{"compound": "Zn2Sr", "space_group": "Imma, #74", "method": "r2SCAN", "modulus of rigidity [GPa]": 16, "elastic modulus [GPa]": 42}